DFT results

With r2SCAN, we obtain for TaNbSi (Fmmm) a net magnetization of 0.0 μ_B/atom.
Calculations on cubic potassium metatantalate with DD-RSH-CAM with spin-orbit coupling yield a computed E_g^dir − E_g (DD-RSH-CAM) of 0.62 eV.
Calculations on KSr7Ir4Ta4O24 (P1) with r2SCAN yield a mean atomic volume of 13 Å³ per atom.
With r2SCAN, we obtain for Ba3(O2)4 (P21/m) a mean atomic volume of 17 Å³ per atom.
With DD-r2SCANH with spin-orbit coupling, we obtain for K3Bi2SbSe6 (C2/m) an excess of the smallest direct bandgap over the fundamental bandgap at the DD-r2SCANH level of 0.08 eV.
With HSE06, we obtain for SbO2F (C2/c) a mean atomic volume of 13 Å³ per atom.
With r2SCAN, we obtain for SrCa12Bi4Se2Br10(001) surface (I4/mmm) an E_surf of 0.4 J m-2.
Calculations on HoIrGe (Pnma) with r2SCAN yield a mean atomic volume of 18 Å³ per atom.